DFT (PBEsol) predicts that Sb3 Te2 (R-3m, #166) has a DOS within ~0.4 eV of E_F of 0.502 states/eV per atom.
HSE06 hybrid DFT gives Br_{S} in 2H-niobium disulfide (2.78% Br-doped) (remark: doubtful: the cells may differ in a second way, such as a distortion that only some of them made, so their differences needn't come from the stated change) a DOS within ~0.4 eV of E_F of 0.448 states/eV per atom.
optB86b-vdW predicts that Co2 Ni5 Pd1 (R3m, #160) has a DOS within ~0.4 eV of E_F of 1.375 states/eV per atom, a spin polarization P close to the Fermi level of -62.96 % and a highest spin magnetic moment among all atomic sites of 1.712 Bohr magnetons.
r2SCAN meta-GGA predicts that Ti2Ni3Si4 (Cmce) has a DOS within ~0.4 eV of E_F of 0.439 states/eV per atom.
r2SCAN+rVV10 predicts that Mo1 Ta2 W4 (R-3m, #166) has a DOS within ~0.4 eV of E_F of 0.386 states/eV per atom.
DFT (PBEsol) predicts that MgLa2Zn3In4 (P-4m2) has a DOS within ~0.4 eV of E_F of 0.357 states/eV per atom.
BEEF-vdW gives Sb_{Ge} (next to 4 Ir and 2 Pt) in Ge4 Ir3 Pt1 (Pm, #6) (substituted fraction x = 1/16) a DOS within ~0.4 eV of E_F of 0.311 states/eV per atom.
r2SCAN meta-GGA gives Ir1 Si3 Tb1 (I4mm, #107) a DOS within ~0.4 eV of E_F of 0.628 states/eV per atom, a spin polarization P close to the Fermi level of -57.59 % and a highest spin magnetic moment among all atomic sites of 5.949 Bohr magnetons.
PBEsol+SOC gives Ag1 Al2 Co1 Cu1 (Cmcm, #63) a DOS within ~0.4 eV of E_F of 0.761 states/eV per atom, a highest spin magnetic moment among all atomic sites of 1.634 Bohr magnetons and a largest magnitude of the atomic orbital moment μ_L of 0.114 Bohr magnetons.
HSE06 hybrid DFT gives Al_{Ga} in Ga1 Rh7 (Fm-3m, #225) (substituted fraction x = 1/4) a DOS within ~0.4 eV of E_F of 0.637 states/eV per atom.
r2SCAN meta-GGA predicts that Pb_{Tl} in Co1 F6 Mg1 Tl2 (Fm-3m, #225) (substituted fraction x = 1/6) (remark: doubtful: the run may have ended in a false, metastable or unconverged electronic or spin state) has a DOS within ~0.4 eV of E_F of 0.142 states/eV per atom.
HSE06 hybrid DFT predicts that Al1 Sc1 Zr2 (P4/mmm, #123) has a DOS within ~0.4 eV of E_F of 0.815 states/eV per atom.
r2SCAN+SOC predicts that FeCo3Ga4 (P4/mmm) has a DOS within ~0.4 eV of E_F of 0.517 states/eV per atom, a highest spin magnetic moment among all atomic sites of 2.621 Bohr magnetons and a largest magnitude of the atomic orbital moment μ_L of 0.067 Bohr magnetons.
DFT-LDA gives Ge5 Sn2 (P-1, #2) a DOS within ~0.4 eV of E_F of 0.065 states/eV per atom.
HSE06 hybrid DFT gives Mg2 Sr1 Zn9 (C2/m, #12) a DOS within ~0.4 eV of E_F of 0.257 states/eV per atom.
r2SCAN+SOC predicts that La_{Ba}× in Ba1 Bi1 La1 (I4/mmm, #139) (cell size N_atoms = 30) has a DOS within ~0.4 eV of E_F of 1.099 states/eV per atom.
HSE06 hybrid DFT gives Ir_{Pt} (next to 12 Pt) in Pt7 Sn1 (Fm-3m, #225) (substituted fraction x = 1/28) a DOS within ~0.4 eV of E_F of 0.736 states/eV per atom.
r2SCAN+rVV10 gives Nb2WMoSe8 (P1) a DOS within ~0.4 eV of E_F of 0.482 states/eV per atom.
HSE06 hybrid DFT predicts that a neutral Ga-on-Mg antisite in MgPd2Ga (Fm-3m) (32-atom cell) has a DOS within ~0.4 eV of E_F of 0.281 states/eV per atom.
DFT (PBEsol) gives Nb6AlGa (Pm-3) a DOS within ~0.4 eV of E_F of 1.234 states/eV per atom and a ΔE_mix vs. Pm-3n Nb3Al and Pm-3n Nb3Ga of -2.848 meV per atom.
HSE06 hybrid DFT predicts that SrAg6Zn6 (C2/m) has a DOS within ~0.4 eV of E_F of 0.284 states/eV per atom.
mBEEF predicts that Ni1 P3 W2 (C2/m, #12) has a DOS within ~0.4 eV of E_F of 0.423 states/eV per atom.
r2SCAN+D3(BJ)-ATM gives Vac_{Sn}× (10-fold site) in Sn4 Ti6 Zr1 (R-3m, #166) (cell size N_atoms = 33) a DOS within ~0.4 eV of E_F of 1.007 states/eV per atom.
HSE06 hybrid DFT predicts that Ag2 Mg1 Zn6 (C2/m, #12) has a DOS within ~0.4 eV of E_F of 0.222 states/eV per atom.
r2SCAN meta-GGA gives Ir1 Rh6 Sc1 (Fm-3m, #225) a DOS within ~0.4 eV of E_F of 0.859 states/eV per atom.
DFT (PBEsol) predicts that a neutral B interstitial in Zr3RhCu2Al3 (P31m) (27-atom cell) has a DOS within ~0.4 eV of E_F of 0.650 states/eV per atom.
DFT (PBEsol) predicts that Fe1 Ga1 Ge1 (Fddd, #70) has a DOS within ~0.4 eV of E_F of 0.500 states/eV per atom, a spin polarization P close to the Fermi level of -21.93 % and a highest spin magnetic moment among all atomic sites of 1.196 Bohr magnetons.
DFT (PBEsol) predicts that Al_{Si} in Ba3 Ge2 Si2 (Immm, #71) (substituted fraction x = 1/10) has a DOS within ~0.4 eV of E_F of 0.544 states/eV per atom.
BEEF-vdW predicts that Co2Ge (dicobalt germanide) (P4/nmm, #129) has a DOS within ~0.4 eV of E_F of 1.099 states/eV per atom, a spin polarization P close to the Fermi level of -62.66 % and a highest spin magnetic moment among all atomic sites of 0.992 Bohr magnetons.
HSE12 gives NiAs-type titanium monosulfide a DOS within ~0.4 eV of E_F of 0.323 states/eV per atom.
r2SCAN+rVV10 gives Pb1 Sn3 Ti12 (Imm2, #44) a DOS within ~0.4 eV of E_F of 1.034 states/eV per atom and a ΔE_mix vs. Cmcm Ti3Sn and Cmcm Ti3Pb of 0.377 meV per atom.
DFT (PBEsol) gives C6 N1 Nb2 Ti5 (P1, #1) a DOS within ~0.4 eV of E_F of 0.285 states/eV per atom.